rock-salt ZrC (space group Fm-3m); MACE-MPA-0 (machine-learned potential); bulk modulus K: 277 GPa; vs observed: bulk modulus 214.2 GPa (NaCl type (B1), 298 K, sample density 6.118 g/cm3)
(100) AuZr$_2$ surface (space group I4/mmm), 5.0 Å thick; PET-MAD-S 1.6 (machine-learned potential); E$_{surf}$: 2.00 J/m^2
Bi4Te3Se3, neutral Te vacancy (3-fold site) in a sheet, 20-atom cell; PBE (remark: doubtful); E$_{vac}$ − E$_{CBM}$: 4.56 eV
hcp Rh (space group P63/mmc), (10-11) surface, 12.3 Å film; PBEsol; vacuum work function: 5.22 eV; vs observed: Rh (phase not stated): work function 4.8 eV (polycrystal, from Richardson plot, thermionic emission)
Zn2SnGeO6 (space group Ima2); MACE-MPA-0 (machine-learned potential); formation energy: -1.60 eV per atom
SnSi3 (space group C2/m); PBEsol; calculated direct band gap: 0.462 eV
Sn3GeSe8 (space group P-3m1), sheet, 2 layers; HSEsol; calculated direct band gap: 0.980 eV
WMoS2Se2 (space group P3m1), neutral Se-on-Mo antisite, under -1.5% of biaxial strain in the (0001) plane, 24-atom cell; GFN1-xTB (tight binding) (remark: doubtful: it relaxed to a cell whose proportions differ from the given one's by over 8%); calculated E$_{gap}$ (HOMO-LUMO): 0.000 eV
ordered Ga$_{0.4}$Al$_{0.6}$As (space group Cm); PBEsol (remark: doubtful: it relaxed to a cell whose proportions differ from the given one's by over 8%; without LO-TO splitting); highest optical phonon frequency at Γ: 378 cm-1
ordered Ta$_{0.5}$Nb$_{0.5}$N (space group Pmm2), neutral Ta antisite on the Nb site, 32-atom host supercell, chemical potentials taken from the elemental phases; MACE-MPA-0 (machine-learned potential); defect formation enthalpy ΔH$_f$: -0.05 eV
Cs2PdHgI6 (space group I4/mmm); PW91; atomic volume: 43.6 Å³ per atom
(0001) hexagonal yttrium oxide surface (space group P$\bar{3}$m1), 11.8 Å thick; revPBE (remark: doubtful: it includes the strain energy of another functional's geometry); E$_{surf}$: 0.53 J/m^2; vs observed: Y2O3 (cubic, Ia-3): mean surface energy 1.66 J/m² (surface enthalpy)
(101) Co$_2$CaAs$_2$ surface (space group I4/mmm), 11.0 Å thick; r²SCAN (remark: doubtful); vacuum work function: 4.52 eV
AgNa$_3$S$_2$ (space group Ibam), neutral S antisite on the Ag site, 24 atoms/cell; PBEsol; net spin magnetisation per cell: 0.999 Bohr magnetons; largest on-site spin moment: 0.252 Bohr magnetons
wurtzite mercury telluride, neutral Hg-site vacancy, 36 atoms/cell; r²SCAN; mean radial shift ⟨Δr⟩ of the defect's first neighbours (negative if inward): -0.256 Å; maximum host-atom displacement: 0.265 Å
ZrHf$_2$Se$_3$Te$_3$ (space group P3m1), Ta incorporated on the Hf sublattice (site 2 of 2), 1 of 8 replaced; r²SCAN; D(E) averaged from about 0.4 eV below to about 0.4 eV above E$_F$: 0.231 states/eV per atom
full-Heusler SnMnNi$_2$, Mg incorporated on the Mn sublattice, 25% Mg doping; optB88-vdW; D(E) averaged from about 0.4 eV below to about 0.4 eV above E$_F$: 0.588 states/eV per atom; spin polarisation near the Fermi level: -17.19 %; net spin magnetisation per cell: 11.25 Bohr magnetons; largest on-site spin moment: 3.338 Bohr magnetons
Cd2Zn2S3Te (space group P3m1); r²SCAN (remark: doubtful: it includes the strain energy of another functional's geometry); formation energy: -0.72 eV per atom
MoW$_2$S$_3$Se$_3$ (space group Cm), ultrathin sheet, 1L; PBE+D3(BJ) (remark: doubtful); E$_{vac}$ − E$_{CBM}$: 3.57 eV
(100) Ga$_6$P$_3$Sb$_2$As surface (space group C2), 12.3 Å thick; PBE; E$_{vac}$ − E$_{CBM}$: 4.03 eV
double perovskite WCoBa$_2$O$_6$, neutral Ba-site vacancy, 30 atoms/cell; PBEsol; net spin magnetisation per cell: 11 Bohr magnetons; largest on-site spin moment: 2.832 Bohr magnetons
(010) ordered GaAs$_{0.5}$P$_{0.5}$ surface (space group Cm), 17.6 Å thick; PBEsol; calculated direct band gap: 1.311 eV; vs observed: GaAs0.5P0.5 (alloy, F-43m): smallest direct gap 2.04 eV (polycrystal, 1e+17 carriers per cm³, 300 K, electroreflectance)
rutile titanium dioxide (space group P4$_2$/mnm), F incorporated on the O sublattice, 1 of 16 replaced; r²SCAN+D3(BJ)-ATM (remark: doubtful); net spin magnetisation per cell: 0.299 Bohr magnetons; largest on-site spin moment: 0.040 Bohr magnetons
SbTaSe$_4$ (space group Cm), ultrathin sheet, 1L; LDA; D(E) averaged from about 0.2 eV below to about 0.2 eV above E$_F$: 0.284 states/eV per atom